{"compound": "orthorhombic MoO3(100)/hexagonal InN(10-10)", "method": "r2SCAN+rVV10", "work of separation per unit area [J m-2]": 0.542, "closest atomic contact across the interface [angstrom]": 2.25, "interface dipole potential [eV]": 1.42}